First-principles data

- ordered Si1.5Ge1.5N4 [Pm, monoclinic]: DFT (PBE) (remark: doubtful: it includes the strain energy of another functional's geometry) heat of formation -0.6 eV/atom
- CoPtNi [I4mm, tetragonal]: DFT (PBEsol) mean density of states in a window of roughly ±0.2 eV centred on E_F 1.113 states/eV per atom, mean magnitude of the group velocity on the Fermi surface 3.207 10⁵ m/s, spin polarization P close to the Fermi level -65.65 %, arithmetic mean of the Voigt and Reuss shear moduli 114.7 GPa, Young's modulus (Voigt–Reuss–Hill average) 297.7 GPa, elastic stiffness constant C11 450.6 GPa
- CoNiAs2 [P-3m1], (11-20) surface, 7.2 Å film: optB86b-vdW mean density of states in a window of roughly ±0.2 eV centred on E_F 0.622 states/eV per atom
- Rb2SnBr5Cl [I4mm, tetragonal]: PBE+D3 (remark: doubtful) hole effective mass m_h* harmonically averaged over directions 1.412 mₑ
- Hf2ZrNbTi4Si8 [Pmm2, orthorhombic]: DFT (PBE) volumetric mass density 6.222 g/cm^3, average nearest-neighbor distance 2.642 angstrom, lattice parameter a 3.730 angstrom, lattice parameter b 7.624 angstrom, length of lattice vector c 8.984 angstrom, Zr–neighbour distance averaged over the 12 closest atoms 2.915 angstrom
- Zr3Ga2(1 0 0) [P4/mbm, tetragonal], 7.4 Å film: DFT (PBE) surface energy γ 2.0 J/m2
- TaWS4 [P-3m1, trigonal], neutral antisite sulfur on the tungsten sublattice (SW), 36-atom cell: PBE+D3(BJ) average outward breathing displacement of the defect's nearest neighbours 0.085 angstrom, max. displacement of host atoms 0.153 angstrom
- CuAlSiSe4 [C2, monoclinic], magnesium on the copper site (MgCu), 1 in 6: AM05 (remark: doubtful) mean density of states in a window of roughly ±0.4 eV centred on E_F 0.260 states/eV per atom
- tetradymite-type Sb2SeTe2, iodine on the tellurium site (ITe), 1 in 14: PET-OMat-S (machine-learned potential) (remark: doubtful: it includes the strain energy of another functional's geometry) substitutional energy -0.1 eV
- full-Heusler MnFe2Si(1 1 0), 7.8 Å film: DFT (PBEsol) (remark: doubtful) average nearest-neighbor distance 2.357 angstrom, z_max − z_min of the slab's atomic positions 6.036 angstrom, shortest interatomic distance d_min 2.302 angstrom
- CoPd [P-3m1, trigonal]: PET-OMat-S (machine-learned potential) heat of formation 0.0 eV/atom
- fluorite-type Al2Cu(1 1 0), 6.1 Å film: PBEsol+D3(BJ) mean density of states in a window of roughly ±0.2 eV centred on E_F 0.429 states/eV per atom
- Ga3PAsSb(11-20) [P3m1, trigonal], 8.1 Å film: DFT (PBEsol) average nearest-neighbor distance 2.424 angstrom, z_max − z_min of the slab's atomic positions 7.216 angstrom, shortest interatomic distance d_min 2.320 angstrom
- ordered Hf0.5Ti0.5SnS4 [P1, triclinic], bismuth on the tin site (BiSn) (site 2 of 2), 1 in 4: PBE+D3(BJ) substitutional energy 0.9 eV
- CoNiGeSi(0 0 1) [P21, monoclinic], 9.0 Å film: DFT (PBEsol) surface energy γ 1.7 J/m2
- TiSnS4, (110) film, about 8 Å thick (on the ordered crystal's own axes), with Se for the outermost S: HSE06 hybrid DFT electron affinity (EA) 5.2 eV